vanadium monoxide (VO) (space group P63/mmc, No. 194)
functional: r²SCANh
computed smallest valence-to-conduction band separation at the same k-point: 3.17 eV
ρ: 5.67 g/cc
energy relative to the most stable decomposition products: 29 meV atom⁻¹
experiment: VO (rock-salt, Fm-3m): density = 5.55 g/cm³ (298 K, highly defective lattice with vacancies, pyknometry)

KNiF5 (space group P21, No. 4)
functional: HSE06
computed smallest valence-to-conduction band separation at the same k-point: 3.39 eV

Cs2LuGaO4 (space group P1, No. 1)
functional: r²SCANh
computed smallest valence-to-conduction band separation at the same k-point: 3.95 eV
ρ: 5.62 g/cc
energy relative to the most stable decomposition products: 38 meV atom⁻¹

sulphur tetrafluoride (SF4) (space group Fdd2, No. 43)
functional: HSE06+D3
computed smallest valence-to-conduction band separation at the same k-point: 6.87 eV
ρ: 2.16 g/cc
energy relative to the most stable decomposition products: 65 meV atom⁻¹

CuZn2InS4 (space group I-4)
functional: HSE06
computed smallest valence-to-conduction band separation at the same k-point: 2.02 eV
ρ: 4.38 g/cc
energy relative to the most stable decomposition products: 2 meV atom⁻¹

NiAs2O6 (space group P-31m)
functional: r²SCAN+U
computed smallest valence-to-conduction band separation at the same k-point: 3.76 eV
computed SOC-corrected band gap: 3.41 eV

K3Se3Cl (space group Amm2, No. 38)
functional: r²SCAN+rVV10
computed smallest valence-to-conduction band separation at the same k-point: 1.18 eV

BiAuTe (space group C2/c)
functional: HSE06
computed smallest valence-to-conduction band separation at the same k-point: 0.64 eV

half-Heusler HfPtGe
functional: HSE06
computed smallest valence-to-conduction band separation at the same k-point: 2.02 eV

GaSiO3 (space group P-31m, No. 162)
functional: HSE06
computed smallest valence-to-conduction band separation at the same k-point: 5.44 eV

BaCa2Zn4ON4 (space group R-3m, No. 166)
functional: r2SCAN
computed smallest valence-to-conduction band separation at the same k-point: 1.45 eV

Be2GeO4 (space group I-42d, No. 122)
functional: HSE06
computed smallest valence-to-conduction band separation at the same k-point: 6.00 eV

lead metagermanate (PbGeO3) (space group R-3, No. 148)
functional: HSE06
computed smallest valence-to-conduction band separation at the same k-point: 4.33 eV

PbGe5O12 (space group P2)
functional: HSE06
computed smallest valence-to-conduction band separation at the same k-point: 2.54 eV
computed SOC-corrected band gap: 2.56 eV

layered LCO
functional: r²SCANh
computed smallest valence-to-conduction band separation at the same k-point: 3.49 eV
ρ: 5.16 g/cc
energy relative to the most stable decomposition products: -66 meV atom⁻¹
experiment: density = 5.1 g/cm³ (α-NaFeO2 type, theoretical (X-ray) density)

silver(I) nitrate (AgNO3) (space group R3c, No. 161)
functional: HSE06+D3
computed smallest valence-to-conduction band separation at the same k-point: 4.01 eV
ρ: 4.34 g/cc
energy relative to the most stable decomposition products: -84 meV atom⁻¹
experiment: AgNO3 (orthorhombic, Pbca): density = 4.35 g/cm³

LaNb3O6 (space group P6322, No. 182)
functional: HSE06
computed smallest valence-to-conduction band separation at the same k-point: 2.31 eV

CuTeCl5 (space group C2, No. 5)
functional: HSE06+D3
computed smallest valence-to-conduction band separation at the same k-point: 1.75 eV
ρ: 3.52 g/cc
energy relative to the most stable decomposition products: 55 meV atom⁻¹

Ba2SiO3(CN2) (space group R-3c, No. 167), spin-paired calculation
functional: PBE0
computed smallest valence-to-conduction band separation at the same k-point: 5.43 eV
ρ: 3.88 g/cc

Ba14CoHf12TaO42 (space group P3m1, No. 156)
functional: HSE06
computed smallest valence-to-conduction band separation at the same k-point: 4.47 eV
computed SOC-corrected band gap: 4.40 eV

MgCuAs (space group P4/nmm, No. 129)
functional: r2SCAN
computed smallest valence-to-conduction band separation at the same k-point: 0.12 eV

Zn4Se5 (space group C2, No. 5)
functional: HSE06
computed smallest valence-to-conduction band separation at the same k-point: 2.28 eV

rhodium monoboride (RhB) (space group F-43m, No. 216)
functional: HSE06+D3
computed smallest valence-to-conduction band separation at the same k-point: 0.75 eV
computed SOC-corrected band gap: 0.54 eV
ρ: 7.94 g/cc
energy relative to the most stable decomposition products: 538 meV atom⁻¹

SrBe11As2P6 (space group I-4m2)
functional: HSE06
computed smallest valence-to-conduction band separation at the same k-point: 1.11 eV